The 7 O atoms (those within 4 Å of the defect) at an O vacancy (charge 0; the missing O was bonded to 2 In and 1 Zn; nearest metals In at 2.1 Å, In at 2.2 Å, Zn at 2.5 Å, Zn at 2.8 Å and Zn at 3.6 Å) in amorphous InGaZnO4 of low density (4.75 g/cm³) was studied in r²SCAN (remark: not checked against measurements; a learned potential made the glass), where its average defect-induced change in the initial-state O 1s binding energy of the same atoms equals 0.02 eV.